Crystal  Symmetry  System  Method  Calculated direct gap Eg,dir [eV]
Zn₂CdSe₂Te(112̄0) slab  #156  4.2 Å thin film  HSE  3.100